When Ca<sub>6</sub>YSe<sub>8</sub> (space group I4/mmm) is calculated with r²SCAN, the near-Fermi-level density of states (DOS, window half-width ≈ 0.4 eV) is 0.400 states/eV per atom.

When a neutral Pt antisite on the Rh site (PtRh) in RhPtGa<sub>4</sub> (space group P4/mmm) (48 atoms/cell) is calculated with r2SCAN+SOC (remark: doubtful), the near-Fermi-level density of states (DOS, window half-width ≈ 0.4 eV) is 0.423 states/eV per atom.

We ran OFR2 on In substituting for Ti (InTi) in cubic Laves phase TiCr<sub>2</sub> (1-in-8 replacement) and found that its near-Fermi-level density of states (DOS, window half-width ≈ 0.4 eV) is 0.772 states/eV per atom.

We ran MS-B86bl on substitutional In (InCo) in face-centered cubic Co (1-in-27 replacement) and found that its near-Fermi-level density of states (DOS, window half-width ≈ 0.4 eV) is 0.716 states/eV per atom, its spin polarization near the Fermi level is -55.93 %, its net μ<sub>spin</sub> per cell is 46.07 μB and its largest atomic spin magnetic moment is 1.848 μB.

We ran r²SCAN on Hf substituting for Ti (HfTi) (site 1 of 2) in Ti<sub>4</sub>AlSiC<sub>2</sub> (space group P-6m2) (1-in-16 replacement) and found that its near-Fermi-level density of states (DOS, window half-width ≈ 0.4 eV) is 0.378 states/eV per atom.

We ran GGA-PBEsol on Np<sub>2</sub>AsP (space group P4/mmm) and found that its near-Fermi-level density of states (DOS, window half-width ≈ 0.4 eV) is 2.323 states/eV per atom, its spin polarization near the Fermi level is 88.50 %, its largest atomic spin magnetic moment is 3.425 μB and its enthalpy of mixing ΔH<sub>mix</sub> from the Pm-3m end members NpAs and NpP is 16.83 meV/atom.

We ran LDA on Re<sub>3</sub>SnS<sub>4</sub>Te<sub>4</sub> (space group R3m) and found that its near-Fermi-level density of states (DOS, window half-width ≈ 0.4 eV) is 0.424 states/eV per atom.

When Li substituting for Au (LiAu) (12-fold site) in Au<sub>4</sub>AgCu<sub>2</sub> (space group Pbam) (1-in-16 replacement) is calculated with r2SCAN+D3(BJ)-ATM, the near-Fermi-level density of states (DOS, window half-width ≈ 0.4 eV) is 0.277 states/eV per atom.

We ran r²SCAN on the neutral Zr vacancy (VZr) (15-fold site) in Zr<sub>10</sub>MnSb<sub>5</sub> (space group C2) (32 atoms/cell) and found that its near-Fermi-level density of states (DOS, window half-width ≈ 0.4 eV) is 0.776 states/eV per atom, its spin polarization near the Fermi level is 1.19 %, its net μ<sub>spin</sub> per cell is 6.089 μB and its largest atomic spin magnetic moment is 3.744 μB.

When V2Co3NiSi6 (space group R3m) is calculated with GGA-PBEsol, the near-Fermi-level density of states (DOS, window half-width ≈ 0.4 eV) is 0.443 states/eV per atom.

We ran r2SCAN+D3(BJ) on Hf substituting for Ti (next to 8 Ru) in Ti4MoRu3 (space group P4/mmm) (1 in 16) and found that its near-Fermi-level density of states (DOS, window half-width ≈ 0.4 eV) is 0.540 states/eV per atom.

We ran r²SCAN on Sn substituting for Pb (SnPb) in La<sub>2</sub>Pd<sub>2</sub>Pb (space group P4/mbm) (1-in-6 replacement) and found that its near-Fermi-level density of states (DOS, window half-width ≈ 0.4 eV) is 0.554 states/eV per atom.